PBEsol ΔSCF on r2SCAN+rVV10 geometries predicts that an O atom (bonded to H and O; donating an H bond to O) of intact adsorbed H2O2 on bare monoclinic HfO2(-111) (coverage 0.76 per nm²) (remark: not checked against measurements; at best metastable, as a reacted form is lower; less sure, as electrons probably drifted into a level that the hole pulls down) has a core-level O 1s binding-energy shift (relative to O bonded to H and O in gaseous H2O2) of -2.86 eV.